First-principles data

When Sc4Ru5Ga (space group P4/mmm) is calculated with DFT (r2SCAN), the avg. Bader vol. (Sc) is 9.9 Å³, the avg. Bader vol. (Ru) is 21.1 Å³ and the avg. Bader vol. (Ga) is 12.1 Å³.

We ran DFT (r2SCAN) on Ba2Cu4SnGe3 (space group No. 115) and found that its avg. Bader vol. (Ba) is 24.7 Å³, its avg. Bader vol. (Cu) is 16.6 Å³, its avg. Bader vol. (Sn) is 24.2 Å³ and its avg. Bader vol. (Ge) is 22.5 Å³.

When Rb2CaThSe4 (space group No. 10) is calculated with r2SCAN+rVV10, the avg. Bader vol. (Rb) is 28.8 Å³, the avg. Bader vol. (Ca) is 14.3 Å³, the avg. Bader vol. (Th) is 22.3 Å³ and the avg. Bader vol. (Se) is 40.5 Å³.

When SrMgRhGe2 (space group No. 119) is calculated with DFT (r2SCAN), the avg. Bader vol. (Sr) is 18.5 Å³, the avg. Bader vol. (Mg) is 6.0 Å³, the avg. Bader vol. (Rh) is 24.8 Å³ and the avg. Bader vol. (Ge) is 26.2 Å³.

When CoRuIr (space group No. 63) is calculated with DFT (r2SCAN), the avg. Bader vol. (Co) is 10.4 Å³, the avg. Bader vol. (Ru) is 13.0 Å³ and the avg. Bader vol. (Ir) is 15.6 Å³.

When RbC4O3SF9 (space group P21/c) is calculated with r2SCAN+rVV10, the avg. Bader vol. (Rb) is 25.0 Å³, the avg. Bader vol. (C) is 3.8 Å³, the avg. Bader vol. (O) is 16.5 Å³, the avg. Bader vol. (S) is 4.8 Å³ and the avg. Bader vol. (F) is 14.5 Å³.

When Y4BiS2 (space group No. 63) is calculated with r2SCAN+rVV10, the avg. Bader vol. (Y) is 18.5 Å³, the avg. Bader vol. (Bi) is 44.1 Å³ and the avg. Bader vol. (S) is 27.7 Å³.

We ran DFT (r2SCAN) on LaMg8Cu4 (space group No. 139) and found that its avg. Bader vol. (La) is 27.1 Å³, its avg. Bader vol. (Mg) is 9.4 Å³ and its avg. Bader vol. (Cu) is 34.8 Å³.

We ran DFT (r2SCAN) on ZrIrPtZn (space group No. 119) and found that its avg. Bader vol. (Zr) is 11.8 Å³, its avg. Bader vol. (Ir) is 20.3 Å³, its avg. Bader vol. (Pt) is 19.9 Å³ and its avg. Bader vol. (Zn) is 11.6 Å³.

We ran r2SCAN+rVV10 on CaTiBi3 (space group No. 57) and found that its avg. Bader vol. (Ca) is 15.5 Å³, its avg. Bader vol. (Ti) is 12.6 Å³ and its avg. Bader vol. (Bi) is 37.5 Å³.

When Li2AlBr5 (space group No. 58) is calculated with r2SCAN+rVV10, the avg. Bader vol. (Li) is 4.1 Å³, the avg. Bader vol. (Al) is 5.3 Å³ and the avg. Bader vol. (Br) is 43.5 Å³.

When CaLa3Ru (space group No. 221) is calculated with DFT (r2SCAN), the avg. Bader vol. (Ca) is 31.5 Å³, the avg. Bader vol. (La) is 38.5 Å³ and the avg. Bader vol. (Ru) is 33.9 Å³.

When AuCrS4 (space group No. 10) is calculated with DFT (r2SCAN), the avg. Bader vol. (Au) is 20.9 Å³, the avg. Bader vol. (Cr) is 9.8 Å³ and the avg. Bader vol. (S) is 21.6 Å³.

We ran DFT (r2SCAN) on Ba5AuN (space group No. 15) and found that its avg. Bader vol. (Ba) is 57.6 Å³, its avg. Bader vol. (Au) is 61.6 Å³ and its avg. Bader vol. (N) is 26.5 Å³.

When TbMoB4 (space group No. 55) is calculated with DFT (r2SCAN), the avg. Bader vol. (Tb) is 14.2 Å³, the avg. Bader vol. (Mo) is 13.2 Å³ and the avg. Bader vol. (B) is 9.1 Å³.

We ran DFT (r2SCAN) on Ce2InS5 (space group Pbam) and found that its avg. Bader vol. (Ce) is 18.7 Å³, its avg. Bader vol. (In) is 14.9 Å³ and its avg. Bader vol. (S) is 24.5 Å³.